DFT (PBE) gives Ag2ZnSnS4 in I-42m (remark: doubtful: it includes the strain energy of another functional's geometry) a ΔE relative to I4̄ of 18.24 meV/atom.